1. rhombohedral ordered CuSe0.2S0.8 in R-3m, No. 166: r2SCAN+rVV10 heat of formation -0.26 eV/atom
2. monoclinic PdCu2Sb2 in P2_1/c, No. 14: r2SCAN+rVV10 calculated E_gap 0.00 eV
3. Cs4TlAgMn2Cl12 in Cmmm: hybrid DFT (HSE06) average volume per atom 30.2 Å³ per atom
4. ZrTi2Co in Cmcm: DFT (r2SCAN) heat of formation -0.16 eV/atom